Simulation summary

* Hg₂CdS₃ in Cmc2₁: LAK CBM effective mass 0.08 m₀
* Al₄CdSb₄Se in Cm: r2SCAN meta-GGA CBM effective mass 0.15 m₀
* Na₃BrI₂ in I4/mmm: r²SCAN-L CBM effective mass 0.32 m₀
* LiScI4 in C2/m, sheet, 1 layer: MS2 (remark: doubtful) CBM effective mass 0.84 m₀
* Li₂MgSiSe₄ in I-42m: optB88-vdW CBM effective mass 0.24 m₀
* Cd4HgS5 in Imm2: DFT (PBEsol) CBM effective mass 0.08 m₀
* B₅P₂AsSb₂ in R3m: BLYP+D3(BJ) CBM effective mass 0.32 m₀
* GaAlS2Se in Cmc21: r²SCAN+D3(BJ) CBM effective mass 0.31 m₀
* MgCaS₂ in Cmcm: rSCAN CBM effective mass 0.57 m₀
* TaCsP₂O₈ in C2/m: mTASK CBM effective mass 1.20 m₀
* SrLi₂AsH in Cmcm: SG4 CBM effective mass 0.73 m₀
* PdK₂F₃Br in Amm2: DFT (PBEsol) CBM effective mass 1.20 m₀
* ZrMgK₂Se₂S₂ in P2/m: DFT (PBEsol) CBM effective mass 0.58 m₀
* W₂Se₃Te in P2/m, sheet, 1-layer-thick film: TASK CBM effective mass 0.34 m₀
* YLaNa₂Te₃S in Pm: optB88-vdW CBM effective mass 0.49 m₀
* Al₂S₂Se in I4₁md: mBEEF CBM effective mass 0.46 m₀